Relaxed structures from a DFT study of these cases:
- tricarbonyl(trimethylenemethane)ruthenium adsorbed on a full inhibitor layer of benzenethiol (bound by PhSH → C6H5S* + ½ H2; 1.9 per nm²) on bare Ru(0001)
- the reaction Ru(tmm)(CO)3 → Ru(tmm)(CO)2* + CO* (Ru(tmm)(CO)3 = tricarbonyl(trimethylenemethane)ruthenium) at a full inhibitor layer of benzenethiol (bound by PhSH → C6H5S* + ½ H2; 1.9 per nm²) on bare Ru(0001)
- the reaction [C6H5S]* + Ru(tmm)(CO)3 → [C6H5S]Ru(tmm)(CO)2* + CO (Ru(tmm)(CO)3 = tricarbonyl(trimethylenemethane)ruthenium) at a full inhibitor layer of benzenethiol (bound by PhSH → C6H5S* + ½ H2; 1.9 per nm²) on bare Ru(0001)
- the reaction Ru(tmm)(CO)3 → C7H5O3Ru* + H* (by C-H scission; Ru(tmm)(CO)3 = tricarbonyl(trimethylenemethane)ruthenium) at a full inhibitor layer of benzenethiol (bound by PhSH → C6H5S* + ½ H2; 1.9 per nm²) on bare Ru(0001)
- tricarbonyl(trimethylenemethane)ruthenium adsorbed on a full inhibitor layer of benzenethiol (bound by PhSH → C6H5S* + ½ H2; 1.9 per nm²), less one molecule per cell, on bare Ru(0001)
- the reaction Ru(tmm)(CO)3 → Ru(tmm)(CO)2* + CO* (Ru(tmm)(CO)3 = tricarbonyl(trimethylenemethane)ruthenium) at a full inhibitor layer of benzenethiol (bound by PhSH → C6H5S* + ½ H2; 1.9 per nm²), less one molecule per cell, on bare Ru(0001)

They can include metastable forms and reference structures, such as a clean host or a free molecule. Learned potentials proposed many of the starting structures, and made any amorphous part.

A slab (C25H21O3Ru101S3), relaxed in r2SCAN+rVV10 with the first 50 atoms held:
153
Lattice="13.485 0 0 -6.7425 11.6784 0 0 0 27.5" pbc="T T F"
Ru 0 1.557 6
Ru 2.697 1.557 6
Ru 5.394 1.557 6
Ru 8.091 1.557 6
Ru 10.788 1.557 6
Ru -1.349 3.893 6
Ru 1.348 3.893 6
Ru 4.045 3.893 6
Ru 6.742 3.893 6
Ru 9.439 3.893 6
Ru -2.697 6.229 6
Ru 0 6.229 6
Ru 2.697 6.229 6
Ru 5.394 6.229 6
Ru 8.091 6.229 6
Ru -4.046 8.564 6
Ru -1.349 8.564 6
Ru 1.348 8.564 6
Ru 4.045 8.564 6
Ru 6.742 8.564 6
Ru -5.394 10.9 6
Ru -2.697 10.9 6
Ru 0 10.9 6
Ru 2.697 10.9 6
Ru 5.394 10.9 6
Ru 1.348 0.779 8.126
Ru 4.045 0.779 8.126
Ru 6.742 0.779 8.126
Ru 9.439 0.779 8.126
Ru 12.136 0.779 8.126
Ru 0 3.114 8.126
Ru 2.697 3.114 8.126
Ru 5.394 3.114 8.126
Ru 8.091 3.114 8.126
Ru 10.788 3.114 8.126
Ru -1.349 5.45 8.126
Ru 1.348 5.45 8.126
Ru 4.045 5.45 8.126
Ru 6.742 5.45 8.126
Ru 9.439 5.45 8.126
Ru -2.697 7.786 8.126
Ru 0 7.786 8.126
Ru 2.697 7.786 8.126
Ru 5.394 7.786 8.126
Ru 8.091 7.786 8.126
Ru -4.046 10.121 8.126
Ru -1.349 10.121 8.126
Ru 1.348 10.121 8.126
Ru 4.045 10.121 8.126
Ru 6.742 10.121 8.126
Ru 8.098 1.547 10.246
Ru -0.018 1.569 10.228
Ru 2.708 1.563 10.22
Ru 5.4 1.568 10.245
Ru 10.778 1.555 10.249
Ru 9.439 3.88 10.22
Ru -2.677 6.238 10.226
Ru 2.697 6.208 10.227
Ru 8.075 6.241 10.237
Ru 1.339 8.571 10.219
Ru 4.065 8.573 10.238
Ru -5.394 10.879 10.238
Ru -0.012 10.9 10.245
Ru -1.352 3.891 10.27
Ru 1.357 3.888 10.275
Ru 4.054 3.881 10.252
Ru 6.745 3.89 10.276
Ru 0.004 6.233 10.272
Ru 5.394 6.234 10.269
Ru -4.048 8.559 10.272
Ru -1.345 8.573 10.25
Ru 6.745 8.564 10.253
Ru -2.698 10.901 10.276
Ru 2.697 10.896 10.276
Ru 5.401 10.897 10.271
Ru 12.131 0.729 12.349
Ru 1.336 0.77 12.256
Ru 6.743 0.776 12.283
Ru 9.425 0.769 12.294
Ru -0.003 3.144 12.307
Ru 5.411 3.102 12.296
Ru 10.808 3.101 12.338
Ru -1.314 5.436 12.304
Ru 1.329 5.431 12.307
Ru 6.736 5.434 12.311
Ru 4.1 5.464 12.348
Ru 9.445 5.463 12.252
Ru 5.409 7.736 12.347
Ru -0.015 7.776 12.339
Ru 2.717 7.774 12.262
Ru -4.025 10.118 12.312
Ru -1.348 10.136 12.295
Ru 4.04 10.135 12.313
Ru 6.701 10.136 12.35
Ru 4.082 0.77 12.366
Ru 2.704 3.137 12.353
Ru 8.071 3.08 12.373
Ru -2.731 7.815 12.351
Ru 8.131 7.812 12.352
Ru 1.337 10.153 12.368
C 1.274 2.155 14.326
C 10.639 4.799 14.324
C 8.166 4.864 14.344
S 4.4 6.794 14.321
C 1.581 7.039 14.315
S -4.033 7.375 14.317
C 2.847 9.159 14.344
S 6.402 11.503 14.32
C -4.262 11.674 14.346
C 1.236 0.716 14.355
C 9.422 5.566 14.35
C 2.846 7.721 14.359
C 3.739 0.689 14.509
C 3.742 2.122 14.495
C 9.346 2.693 14.488
C 2.518 2.872 14.494
C 8.122 3.431 14.518
C 10.62 3.362 14.475
H 1.591 5.962 14.53
C 0.334 7.757 14.472
C 0.373 9.193 14.489
C 1.616 9.901 14.509
H 0.345 2.692 14.557
H -1.914 5.326 14.561
H 7.268 5.441 14.6
H 3.79 9.663 14.595
H -4.295 10.606 14.595
H 9.329 1.657 14.818
H 4.643 2.636 14.824
H -0.521 9.712 14.824
H 11.462 2.86 14.937
H -0.512 7.258 14.93
H 4.566 0.162 14.97
H 7.245 2.988 14.973
H 2.507 3.847 14.969
H 1.659 10.882 14.968
H 0.118 5.342 15.859
H -0.76 3.824 16.408
C -0.289 4.762 16.676
O -1.954 8.637 16.809
C -1.8 7.598 17.266
O 9.345 4.582 17.54
H 1.17 6.813 17.551
C 10.328 5.112 17.79
C 0.302 4.872 17.973
Ru -1.474 5.943 18.173
C 0.753 6.181 18.326
H -0.851 3.21 18.756
C -0.39 4.159 19
H 1.112 6.357 19.332
C -1.941 6.645 19.886
H -0.074 4.286 20.028
O -2.182 7.025 20.937

A slab (C25H21O3Ru101S3), relaxed in r2SCAN+rVV10 with the first 50 atoms held:
153
Lattice="13.485 0 0 -6.7425 11.6784 0 0 0 27.5" pbc="T T F"
Ru 0 1.557 6
Ru 2.697 1.557 6
Ru 5.394 1.557 6
Ru 8.091 1.557 6
Ru 10.788 1.557 6
Ru -1.349 3.893 6
Ru 1.348 3.893 6
Ru 4.045 3.893 6
Ru 6.742 3.893 6
Ru 9.439 3.893 6
Ru -2.697 6.229 6
Ru 0 6.229 6
Ru 2.697 6.229 6
Ru 5.394 6.229 6
Ru 8.091 6.229 6
Ru -4.046 8.564 6
Ru -1.349 8.564 6
Ru 1.348 8.564 6
Ru 4.045 8.564 6
Ru 6.742 8.564 6
Ru -5.394 10.9 6
Ru -2.697 10.9 6
Ru 0 10.9 6
Ru 2.697 10.9 6
Ru 5.394 10.9 6
Ru 1.348 0.779 8.126
Ru 4.045 0.779 8.126
Ru 6.742 0.779 8.126
Ru 9.439 0.779 8.126
Ru 12.136 0.779 8.126
Ru 0 3.114 8.126
Ru 2.697 3.114 8.126
Ru 5.394 3.114 8.126
Ru 8.091 3.114 8.126
Ru 10.788 3.114 8.126
Ru -1.349 5.45 8.126
Ru 1.348 5.45 8.126
Ru 4.045 5.45 8.126
Ru 6.742 5.45 8.126
Ru 9.439 5.45 8.126
Ru -2.697 7.786 8.126
Ru 0 7.786 8.126
Ru 2.697 7.786 8.126
Ru 5.394 7.786 8.126
Ru 8.091 7.786 8.126
Ru -4.046 10.121 8.126
Ru -1.349 10.121 8.126
Ru 1.348 10.121 8.126
Ru 4.045 10.121 8.126
Ru 6.742 10.121 8.126
Ru 8.098 1.547 10.246
Ru -0.019 1.568 10.228
Ru 2.708 1.563 10.219
Ru 5.401 1.568 10.245
Ru 10.778 1.555 10.25
Ru 9.44 3.88 10.22
Ru -2.676 6.238 10.227
Ru 2.697 6.206 10.225
Ru 8.075 6.24 10.239
Ru 1.337 8.571 10.217
Ru 4.066 8.574 10.237
Ru -5.394 10.879 10.238
Ru -0.012 10.9 10.245
Ru -1.354 3.89 10.271
Ru 1.357 3.889 10.272
Ru 4.055 3.882 10.251
Ru 6.745 3.89 10.277
Ru 0.004 6.235 10.271
Ru 5.394 6.235 10.271
Ru -4.049 8.558 10.272
Ru -1.345 8.574 10.25
Ru 6.744 8.563 10.253
Ru -2.697 10.901 10.274
Ru 2.696 10.897 10.276
Ru 5.402 10.897 10.272
Ru 2.713 7.775 12.249
Ru 1.336 0.769 12.256
Ru 6.745 0.777 12.283
Ru 9.426 0.77 12.295
Ru -0.003 3.143 12.305
Ru 2.703 3.135 12.343
Ru 5.412 3.102 12.297
Ru 10.81 3.099 12.347
Ru -1.317 5.434 12.305
Ru 1.328 5.431 12.307
Ru 6.735 5.437 12.311
Ru 4.1 5.464 12.348
Ru 9.445 5.465 12.256
Ru 5.406 7.739 12.349
Ru -2.733 7.818 12.349
Ru -0.022 7.774 12.347
Ru -4.026 10.119 12.31
Ru -1.348 10.136 12.294
Ru 4.04 10.135 12.312
Ru 6.699 10.135 12.35
Ru 12.131 0.728 12.35
Ru 4.082 0.77 12.364
Ru 8.074 3.085 12.365
Ru 8.13 7.812 12.354
Ru 1.337 10.152 12.363
C 1.281 2.152 14.328
C 10.67 4.821 14.331
C 8.196 4.857 14.342
S 4.374 6.805 14.315
C 1.551 7.024 14.304
S -4.025 7.384 14.319
C 2.812 7.717 14.34
C 2.806 9.155 14.339
S 6.401 11.503 14.319
C -4.265 11.665 14.342
C 1.237 0.714 14.356
C 9.444 5.573 14.356
C 3.74 0.673 14.504
C 3.753 2.104 14.486
C 9.405 2.701 14.494
C 2.533 2.86 14.482
C 8.168 3.421 14.508
C 10.668 3.383 14.49
H 1.563 5.95 14.53
C 0.303 7.733 14.486
C 0.333 9.168 14.496
C 1.571 9.889 14.507
H 0.359 2.695 14.566
H -1.886 5.352 14.57
H 7.288 5.42 14.595
H 3.745 9.663 14.593
H -4.306 10.597 14.589
H 9.398 1.663 14.82
H 4.656 2.614 14.812
H -0.565 9.687 14.824
H 2.532 3.845 14.934
H -0.535 7.224 14.949
H 4.569 0.141 14.956
H 11.52 2.903 14.957
H 7.293 2.967 14.959
H 1.606 10.873 14.959
O 0.08 4.658 16.321
O 4.804 4.296 16.762
C 0.956 4.932 17.011
H 1.711 7.961 17.017
H 3.54 7.815 17.15
C 3.865 4.719 17.26
C 2.566 7.586 17.566
Ru 2.357 5.438 18.204
H 0.278 7.267 18.896
C 2.443 7.372 18.973
H 4.555 6.946 19.223
C 2.154 3.951 19.389
C 1.162 6.903 19.404
C 3.56 6.725 19.588
O 2.032 3.09 20.132
H 1.032 6.617 20.44
H 3.487 6.433 20.628

A slab (C25H21O3Ru101S3), relaxed in r2SCAN+rVV10 with the first 50 atoms held:
153
Lattice="13.485 0 0 -6.7425 11.6784 0 0 0 27.5" pbc="T T F"
Ru 0 1.557 6
Ru 2.697 1.557 6
Ru 5.394 1.557 6
Ru 8.091 1.557 6
Ru 10.788 1.557 6
Ru -1.349 3.893 6
Ru 1.348 3.893 6
Ru 4.045 3.893 6
Ru 6.742 3.893 6
Ru 9.439 3.893 6
Ru -2.697 6.229 6
Ru 0 6.229 6
Ru 2.697 6.229 6
Ru 5.394 6.229 6
Ru 8.091 6.229 6
Ru -4.046 8.564 6
Ru -1.349 8.564 6
Ru 1.348 8.564 6
Ru 4.045 8.564 6
Ru 6.742 8.564 6
Ru -5.394 10.9 6
Ru -2.697 10.9 6
Ru 0 10.9 6
Ru 2.697 10.9 6
Ru 5.394 10.9 6
Ru 1.348 0.779 8.126
Ru 4.045 0.779 8.126
Ru 6.742 0.779 8.126
Ru 9.439 0.779 8.126
Ru 12.136 0.779 8.126
Ru 0 3.114 8.126
Ru 2.697 3.114 8.126
Ru 5.394 3.114 8.126
Ru 8.091 3.114 8.126
Ru 10.788 3.114 8.126
Ru -1.349 5.45 8.126
Ru 1.348 5.45 8.126
Ru 4.045 5.45 8.126
Ru 6.742 5.45 8.126
Ru 9.439 5.45 8.126
Ru -2.697 7.786 8.126
Ru 0 7.786 8.126
Ru 2.697 7.786 8.126
Ru 5.394 7.786 8.126
Ru 8.091 7.786 8.126
Ru -4.046 10.121 8.126
Ru -1.349 10.121 8.126
Ru 1.348 10.121 8.126
Ru 4.045 10.121 8.126
Ru 6.742 10.121 8.126
Ru 0 1.55 10.206
Ru 2.696 1.578 10.24
Ru 5.391 1.561 10.233
Ru -1.35 3.87 10.23
Ru 1.353 3.906 10.249
Ru 6.739 3.889 10.234
Ru 9.44 3.881 10.219
Ru -2.702 6.225 10.231
Ru 2.693 6.235 10.235
Ru 8.079 6.225 10.245
Ru -4.047 8.563 10.242
Ru -1.353 8.585 10.25
Ru 4.054 8.568 10.233
Ru 6.75 8.562 10.214
Ru -5.391 10.892 10.227
Ru 2.7 10.896 10.237
Ru 5.403 10.879 10.232
Ru 8.096 1.546 10.266
Ru 10.79 1.563 10.265
Ru 4.037 3.89 10.266
Ru 0.012 6.232 10.25
Ru 5.401 6.226 10.256
Ru 1.35 8.577 10.259
Ru -2.696 10.906 10.265
Ru -0.009 10.891 10.257
Ru 9.437 0.737 12.282
Ru 1.297 0.797 12.272
Ru 6.716 0.768 12.255
Ru 12.149 0.815 12.304
Ru 0.038 3.126 12.296
Ru 5.4 3.133 12.277
Ru 1.315 5.45 12.327
Ru 9.451 5.372 12.319
Ru -1.332 5.452 12.332
Ru 4.041 5.51 12.314
Ru -2.737 7.749 12.281
Ru -0.032 7.814 12.302
Ru 2.67 7.807 12.331
Ru 5.435 7.753 12.276
Ru 8.11 7.798 12.318
Ru 6.804 10.141 12.323
Ru 4.045 0.836 12.362
Ru 8.091 2.994 12.362
Ru 10.85 3.143 12.426
Ru 2.691 3.203 12.386
Ru 6.716 5.41 12.394
Ru -4.028 10.118 12.358
Ru -1.386 10.152 12.422
Ru 1.329 10.162 12.403
Ru 4.104 10.162 12.377
C 11.616 1.901 13.874
C -0.443 6.261 13.996
S -4.091 7.13 14.246
S 4.591 6.89 14.305
S -6.062 11.287 14.292
C 3.2 0.698 14.422
C 7.313 3.038 14.426
C 9.46 4.303 14.428
C 8.718 5.507 14.363
C 3.547 8.309 14.386
C -4.278 11.142 14.367
C 4.608 0.695 14.504
C 8.734 3.054 14.475
C 2.922 3.746 14.513
C 6.565 4.283 14.463
C 7.276 5.509 14.488
O -0.464 7.4 14.457
C 2.145 8.242 14.461
C 1.377 9.473 14.506
C 4.235 9.577 14.473
C -3.594 9.927 14.518
C 2.035 10.73 14.478
C 3.485 10.775 14.485
C -1.413 11.119 14.531
Ru -0.145 4.427 14.579
H 3.386 4.726 14.581
C -2.14 9.905 14.563
H 2.658 1.562 14.744
H 6.829 2.138 14.784
H 10.485 4.317 14.761
H 1.669 7.342 14.803
H 5.253 9.575 14.839
H 5.089 1.576 14.908
H 9.254 2.192 14.87
H 3.666 3.042 14.894
H 5.559 4.27 14.873
H 6.832 6.381 14.947
H 0.392 9.398 14.935
H -0.411 11.142 14.934
H 1.519 11.601 14.872
H 3.961 11.658 14.883
H -1.681 9.014 14.966
H -4.139 9.113 14.969
O 11.482 1.836 15.062
H 0.847 1.816 15.198
C 1.757 3.788 15.443
C 0.85 2.752 15.735
H 1.995 5.9 15.816
C 1.382 5.037 16.04
C -1.266 4.536 16.064
H 0.361 2.729 16.702
O -1.904 4.646 17.018
H 0.962 5.04 17.04

A slab (C25H21O3Ru101S3), relaxed in r2SCAN+rVV10 with the first 50 atoms held:
153
Lattice="13.485 0 0 -6.7425 11.6784 0 0 0 27.5" pbc="T T F"
Ru 0 1.557 6
Ru 2.697 1.557 6
Ru 5.394 1.557 6
Ru 8.091 1.557 6
Ru 10.788 1.557 6
Ru -1.349 3.893 6
Ru 1.348 3.893 6
Ru 4.045 3.893 6
Ru 6.742 3.893 6
Ru 9.439 3.893 6
Ru -2.697 6.229 6
Ru 0 6.229 6
Ru 2.697 6.229 6
Ru 5.394 6.229 6
Ru 8.091 6.229 6
Ru -4.046 8.564 6
Ru -1.349 8.564 6
Ru 1.348 8.564 6
Ru 4.045 8.564 6
Ru 6.742 8.564 6
Ru -5.394 10.9 6
Ru -2.697 10.9 6
Ru 0 10.9 6
Ru 2.697 10.9 6
Ru 5.394 10.9 6
Ru 1.348 0.779 8.126
Ru 4.045 0.779 8.126
Ru 6.742 0.779 8.126
Ru 9.439 0.779 8.126
Ru 12.136 0.779 8.126
Ru 0 3.114 8.126
Ru 2.697 3.114 8.126
Ru 5.394 3.114 8.126
Ru 8.091 3.114 8.126
Ru 10.788 3.114 8.126
Ru -1.349 5.45 8.126
Ru 1.348 5.45 8.126
Ru 4.045 5.45 8.126
Ru 6.742 5.45 8.126
Ru 9.439 5.45 8.126
Ru -2.697 7.786 8.126
Ru 0 7.786 8.126
Ru 2.697 7.786 8.126
Ru 5.394 7.786 8.126
Ru 8.091 7.786 8.126
Ru -4.046 10.121 8.126
Ru -1.349 10.121 8.126
Ru 1.348 10.121 8.126
Ru 4.045 10.121 8.126
Ru 6.742 10.121 8.126
Ru 5.397 1.545 10.244
Ru -0.009 1.573 10.223
Ru 2.709 1.561 10.235
Ru 8.104 1.554 10.248
Ru 10.77 1.56 10.242
Ru 1.347 3.896 10.238
Ru 4.057 3.892 10.238
Ru 9.437 3.878 10.21
Ru -2.675 6.23 10.21
Ru 2.695 6.218 10.228
Ru 8.08 6.241 10.225
Ru 1.347 8.567 10.229
Ru 4.063 8.572 10.235
Ru 0.003 10.906 10.239
Ru -1.347 3.892 10.256
Ru 6.752 3.889 10.26
Ru -0.018 6.236 10.268
Ru 5.388 6.235 10.253
Ru -4.029 8.541 10.271
Ru -1.348 8.555 10.259
Ru 6.746 8.579 10.265
Ru -5.394 10.883 10.253
Ru -2.686 10.906 10.253
Ru 2.695 10.892 10.258
Ru 5.398 10.888 10.268
Ru 9.438 5.449 12.215
Ru 1.372 0.773 12.283
Ru 6.715 0.776 12.286
Ru 9.42 0.761 12.283
Ru 12.13 0.766 12.286
Ru 0.042 3.113 12.343
Ru 5.396 3.117 12.267
Ru 10.803 3.104 12.337
Ru 2.737 3.177 12.333
Ru 1.308 5.448 12.271
Ru 6.724 5.423 12.293
Ru -1.289 5.466 12.31
Ru 4.075 5.487 12.332
Ru 2.648 7.743 12.314
Ru 5.43 7.726 12.311
Ru 0.001 7.76 12.295
Ru 8.085 7.789 12.344
Ru -4.045 10.105 12.283
Ru 4.032 0.862 12.426
Ru 8.053 3.067 12.387
Ru -1.386 10.1 12.381
Ru 1.302 10.128 12.385
Ru 4.053 10.145 12.426
Ru 6.73 10.178 12.362
Ru -2.718 7.795 12.549
H 5.41 0.004 13.36
C -2.487 9.282 13.933
H -3.499 9.846 14.068
S 13.019 0.003 14.322
C 10.542 4.576 14.339
C 8.04 4.652 14.324
C 9.314 5.337 14.298
S 4.622 6.662 14.334
S 9.329 7.114 14.3
C 0.898 1.152 14.375
C 0.66 2.601 14.399
C 2.059 7.891 14.423
C 3.472 8.038 14.356
C 1.237 9.097 14.435
C 2.196 0.601 14.455
C 3.402 1.397 14.496
C 9.212 2.495 14.472
C 3.185 2.844 14.481
C 10.5 3.148 14.48
C 7.995 3.236 14.542
C 1.878 3.402 14.455
C 4.079 9.355 14.486
C 1.819 10.394 14.505
C 3.265 10.514 14.535
H -2.024 5.098 14.618
H 7.157 5.243 14.595
H -4.507 11.235 14.723
H 9.18 1.457 14.79
H 3.993 3.485 14.822
H 1.771 4.441 14.762
H 1.622 6.967 14.788
H 0.221 8.994 14.781
H 11.327 2.627 14.946
H 7.099 2.78 14.945
H 5.082 9.393 14.894
H 1.221 11.198 14.923
H -0.173 2.958 15.006
H 3.704 11.411 14.957
H 4.216 1.036 15.12
H -1.142 7.165 15.115
C -2.081 9.101 15.33
C -1.418 7.927 15.841
H -3.231 10.783 16.071
C -2.583 9.962 16.342
Ru -3.47 7.886 16.679
H -0.719 8.057 16.662
C 8.174 8.429 16.914
O 7.093 8.779 17.019
C 9.804 6.028 17.093
H -1.974 10.146 17.221
O 9.71 4.949 17.462
C -2.913 8.22 18.448
O -2.593 8.412 19.53

A slab (C25H21O3Ru101S3), relaxed in r2SCAN+rVV10 with the first 50 atoms held:
153
Lattice="13.485 0 0 -6.7425 11.6784 0 0 0 27.5" pbc="T T F"
Ru 0 1.557 6
Ru 2.697 1.557 6
Ru 5.394 1.557 6
Ru 8.091 1.557 6
Ru 10.788 1.557 6
Ru -1.349 3.893 6
Ru 1.348 3.893 6
Ru 4.045 3.893 6
Ru 6.742 3.893 6
Ru 9.439 3.893 6
Ru -2.697 6.229 6
Ru 0 6.229 6
Ru 2.697 6.229 6
Ru 5.394 6.229 6
Ru 8.091 6.229 6
Ru -4.046 8.564 6
Ru -1.349 8.564 6
Ru 1.348 8.564 6
Ru 4.045 8.564 6
Ru 6.742 8.564 6
Ru -5.394 10.9 6
Ru -2.697 10.9 6
Ru 0 10.9 6
Ru 2.697 10.9 6
Ru 5.394 10.9 6
Ru 1.348 0.779 8.126
Ru 4.045 0.779 8.126
Ru 6.742 0.779 8.126
Ru 9.439 0.779 8.126
Ru 12.136 0.779 8.126
Ru 0 3.114 8.126
Ru 2.697 3.114 8.126
Ru 5.394 3.114 8.126
Ru 8.091 3.114 8.126
Ru 10.788 3.114 8.126
Ru -1.349 5.45 8.126
Ru 1.348 5.45 8.126
Ru 4.045 5.45 8.126
Ru 6.742 5.45 8.126
Ru 9.439 5.45 8.126
Ru -2.697 7.786 8.126
Ru 0 7.786 8.126
Ru 2.697 7.786 8.126
Ru 5.394 7.786 8.126
Ru 8.091 7.786 8.126
Ru -4.046 10.121 8.126
Ru -1.349 10.121 8.126
Ru 1.348 10.121 8.126
Ru 4.045 10.121 8.126
Ru 6.742 10.121 8.126
Ru 8.1 1.539 10.231
Ru -0.014 1.578 10.238
Ru 2.687 1.571 10.225
Ru 5.4 1.552 10.245
Ru 10.78 1.566 10.248
Ru 1.356 3.893 10.242
Ru 6.74 3.898 10.237
Ru 9.439 3.881 10.22
Ru -2.668 6.239 10.211
Ru 2.693 6.216 10.24
Ru 5.397 6.229 10.239
Ru 8.082 6.24 10.232
Ru 1.345 8.565 10.225
Ru 4.059 8.572 10.236
Ru 6.74 8.581 10.248
Ru 0.005 10.899 10.237
Ru -1.356 3.89 10.266
Ru 4.046 3.899 10.256
Ru -0.008 6.231 10.27
Ru -4.032 8.55 10.263
Ru -1.352 8.559 10.26
Ru -5.401 10.902 10.257
Ru -2.687 10.899 10.254
Ru 2.697 10.887 10.252
Ru 5.397 10.889 10.272
Ru 9.454 5.452 12.241
Ru 12.117 0.746 12.303
Ru 1.395 0.796 12.322
Ru 4.061 0.834 12.283
Ru 6.707 0.774 12.278
Ru 9.431 0.754 12.269
Ru 8.055 3.026 12.338
Ru 5.411 3.111 12.265
Ru 1.327 5.442 12.276
Ru -1.319 5.502 12.292
Ru 4.092 5.491 12.336
Ru 2.646 7.745 12.313
Ru 5.436 7.728 12.3
Ru -0.007 7.757 12.297
Ru 8.072 7.809 12.321
Ru -4.04 10.135 12.286
Ru 10.736 3.101 12.351
Ru -0.034 3.173 12.415
Ru 2.766 3.161 12.397
Ru 6.791 5.4 12.353
Ru -1.397 10.113 12.383
Ru 1.297 10.123 12.371
Ru 4.053 10.122 12.417
Ru 6.751 10.176 12.357
Ru -2.733 7.817 12.573
H 5.41 0.043 13.383
C -2.572 9.36 13.916
H -3.598 9.963 14.046
C 9.053 5.476 14.315
S 4.629 6.735 14.326
S 9.25 7.23 14.297
S 6.31 11.529 14.325
C 2.092 1.126 14.42
C 0.678 1.239 14.371
C 10.209 4.633 14.38
C 7.673 4.972 14.374
C 2.032 7.885 14.418
C 3.44 8.073 14.363
C 1.177 9.067 14.417
C 2.895 2.343 14.47
C 0.031 2.539 14.486
C 8.709 2.677 14.459
C 10.074 3.2 14.455
C 7.568 3.524 14.473
C 2.271 3.626 14.488
C 0.821 3.719 14.496
C 4.013 9.406 14.494
C 1.724 10.382 14.493
C 3.165 10.542 14.521
H 2.533 0.199 14.749
H -2.329 5.085 14.675
H 8.574 1.656 14.804
H 6.624 3.112 14.82
H 1.62 6.949 14.784
H 0.16 8.939 14.755
H 3.906 2.258 14.857
H -0.948 2.557 14.939
H 2.837 4.466 14.873
H 0.377 4.623 14.903
H 5.003 9.467 14.93
H 1.104 11.17 14.907
H 3.575 11.468 14.913
H 6.968 5.557 14.971
H 10.788 2.649 15.057
H -1.258 7.279 15.169
C -2.204 9.217 15.325
C -1.546 8.056 15.874
H -3.412 10.883 16.01
C -2.749 10.084 16.313
Ru -3.613 8.009 16.674
H -0.86 8.206 16.703
C 8.02 8.527 16.886
O 6.933 8.86 16.983
C 9.67 6.153 17.109
H -2.161 10.305 17.197
O 9.583 5.082 17.499
C -3.082 8.372 18.445
O -2.775 8.586 19.526
